Computed values

compound	space group	system	method	remark	result
MgY3N	Pm-3m	neutral vacancy on the Y sublattice, 40-atom cell, from the pure elements	AM05	doubtful: it includes the strain energy of another functional's geometry	ΔEf 2.67 eV
In4SnTe5(100) slab	I4/mmm	4.4 Å film	PBEsol	-	theoretical bandgap 0.61 eV
Sr2Pt2Al3	C2/m	-	r2SCAN	-	theoretical bandgap 0.00 eV
SrPt2CuGa(100) slab	I-4m2	6.3 Å film	HSE06	doubtful	work function φ 3.63 eV
CsTlZn2Sb2	P-3m1	neutral vacancy on the Zn sublattice, 24-atom cell	r2SCAN	doubtful: the moment doesn't fit the electron count, so bands are partly filled on this k-mesh	theoretical maximum bandgap in the neighbourhood of the Fermi energy 0.316 eV; theoretical energy gap between occupied and unoccupied states 0.000 eV
B6Sb	R-3m	-	PBEsol+D3	-	hole effective mass mh* harmonically averaged over directions 0.522 m₀
CaAl2O4	P21/m	Ge substituting for O (site 2 of 4), 1 in 32	HSE06	doubtful: a label or description may not fit the structure that was computed	⟨dNN⟩ (dopant site, 4-fold coordination) 2.336 Å
Sc6MoO12	R-3	Sn substituting for Sc, 1 in 18	DSH	-	theoretical energy gap between occupied and unoccupied states 2.826 eV; total spin magnetic moment of the cell 1 μB; largest local spin magnetic moment μ_spin 0.618 μB
Ta3Ni2(110) slab	I4/mmm	4.5 Å film	PBEsol	-	density of states within about 0.2 eV of the Fermi energy 1.220 states/eV per atom
MnCo2Ge	Fm-3m	In substituting for Co, 1 in 16	PBEsol	-	ΔE_sub 3.20 eV
BaZrAs2O8	P-3	substitutional Ge impurity at the As site, 1 in 6	PBEsol	-	ΔE_sub 1.16 eV
InGa2Te2Se	Cm	sheet, 1 layer	rev-vdW-DF2	-	hole effective mass mh* harmonically averaged over directions 0.455 m₀
ordered In1.5Ga1.5Se4	R-3m	substitutional S impurity at the Se site (next to 2 Ga and 2 In), 1 in 16	BEEF-vdW	doubtful: it includes the strain energy of another functional's geometry	ΔE_sub -0.14 eV
Mg2Ru2Sn(100) slab	P4/mbm	6.6 Å film	PBEsol	-	work function φ 3.89 eV
Ti5CrC2N4	P1	neutral vacancy on the Ti sublattice (site 1 of 5), 24-atom cell, from the pure elements	r2SCAN	-	ΔEf 5.23 eV
ZrNb5N6	R32	neutral Zr vacancy, 48-atom cell	r2SCAN	-	mean radial displacement of the defect's first coordination shell (positive outward) 0.033 Å; maximum change in position of a host atom 0.068 Å
CeCu2In	Fm-3m	(110) surface, 4.7 Å film	PBEsol	doubtful	density of states within about 0.2 eV of the Fermi energy 2.851 states/eV per atom
BaSrPtGe	R3m	(11-20) surface, 4.4 Å film	HSE12s	-	work function φ 2.77 eV
Ti3NbC2N2	R3m	substitutional S impurity at the C site (next to 6 Ti), 1 in 8	HSE06	-	ΔE_sub 0.34 eV
Zr5SnGe2	Fmmm	substitutional Al impurity at the Ge site, 1 in 8	OFR2	doubtful: it includes the strain energy of another functional's geometry	ΔE_sub 1.08 eV
Sr3AsBi	Pmmn	-	r2SCAN-L	doubtful: it includes the strain energy of another functional's geometry	ΔEf -1.15 eV/atom
Cs2SnBr4I2(100) slab	I4/mmm	15.9 Å film	AM05	doubtful: it includes the strain energy of another functional's geometry	surface energy 0.07 J/m²
SrCaCuGe2Si	Fmmm	-	HSE06	-	density of states within about 0.4 eV of the Fermi energy 0.158 states/eV per atom
TaWV2S8	P-6m2	-	rVV10	-	density of states within about 0.4 eV of the Fermi energy 0.391 states/eV per atom; spin polarization near EF -25.44 %; largest local spin magnetic moment μ_spin 0.824 μB